First-principles data

| Crystal | Space group | Theory | E_form [eV atom⁻¹] |
|---|---|---|---|
| Zr3Ga2 | P4/mbm, tetragonal | r2SCAN | -0.62 |
| chalcopyrite CuBSe2 | I-42d, tetragonal | r2SCAN | -0.19 |
| schreibersite (Fe2NiP) | - | r2SCAN | -0.32 |
| La4S3I | P63/mmc, hexagonal | r2SCAN | -2.13 |